Calculations on Sr2Pd2Ga (space group Fdd2) with HSE06 hybrid DFT yield a theoretical Eg of 0.00 eV.
Calculations on WMoRu2 (space group P4/mmm) with r2SCAN meta-GGA yield a theoretical Eg of 0.00 eV.
With DFT-LDA, we obtain for Ir₃Hf₂ (space group #139) a theoretical Eg of 0.00 eV.
Calculations on Hf₂ScAs (space group #63) with MS0 yield a theoretical Eg of 0.00 eV.
With WC, we obtain for Ir₄CoFeMo₂ (space group #47) (m/n superlattice, m = 2, n = 2) a theoretical Eg of 0.00 eV.
With N12-SX, we obtain for Bi₂Au₂CaSr (space group #156) (m/n superlattice, m = 1, n = 1) a theoretical Eg of 0.00 eV.
Calculations on YMg₂Ge₂ (space group #139) with HLE17 yield a theoretical Eg of 0.00 eV.
Calculations on Na2GeO3 (space group Cmc21) with r2SCAN+rVV10 yield a theoretical Eg of 3.72 eV.
Calculations on InNi₂Cu₂Sb (space group #115) (m/n superlattice, m = 2, n = 2) with M06-SX yield a theoretical Eg of 0.00 eV.
With B3LYP, we obtain for BaInSnH (space group P3m1) a theoretical Eg of 1.14 eV.
Calculations on AlB₂ (space group #191) with N12-SX yield a theoretical Eg of 0.00 eV.
With HSE06 hybrid DFT, we obtain for SnBaN₂ (space group #122) a theoretical Eg of 2.61 eV.
With HSEsol, we obtain for AgRhW₂ (space group #123) a theoretical Eg of 0.00 eV.
With DFT-LDA, we obtain for CdHgZn4Se2Te4 (space group C222) (1 + 1 superlattice) a theoretical Eg of 0.00 eV.
With WC, we obtain for InGaAs2 (space group P3m1) (1 + 1 superlattice) a theoretical Eg of 0.00 eV. In the lab, Ga0.5In0.5As (alloy) shows a band gap of 0.8 eV (polycrystal, 100 K, direct, n = 5e16 to 2.5e18 cm-3, photoconductivity).
With HSE06+D3(BJ), we obtain for NbTaS₄ (space group #164) (m/n superlattice, m = 1, n = 1) a theoretical Eg of 0.00 eV.
With HSE12s, we obtain for GeSeS (space group Pc) (1 + 1 superlattice) a theoretical Eg of 2.79 eV.
With vdW-DF3-opt2, we obtain for PNBrCl (space group #8) (m/n superlattice, m = 1, n = 1) a theoretical Eg of 3.83 eV.
Calculations on Ag₃Cu₃Ba₄ (space group #11) (m/n superlattice, m = 2, n = 2) with DFT (PBEsol) yield a theoretical Eg of 0.00 eV.
Calculations on anatase-type SnO2 (space group I41/amd) with PBEsol+D3 yield a theoretical Eg of 1.30 eV. In experiments on SnO2 (phase not stated), the band gap is 3.5 eV (before swift heavy ion irradiation).
With DFT-LDA, we obtain for Pd₃Pt₄Fe (space group #139) a theoretical Eg of 0.00 eV.
With vdW-DF2, we obtain for TiIr2 (space group C2/m) a theoretical Eg of 0.00 eV.
Calculations on Mn₂HfAsP (space group #123) (m/n superlattice, m = 1, n = 1) with OFR2 yield a theoretical Eg of 0.00 eV.
Calculations on Mo2Cu3Ni3 (space group P-6m2) with r2SCAN meta-GGA yield a theoretical Eg of 0.00 eV.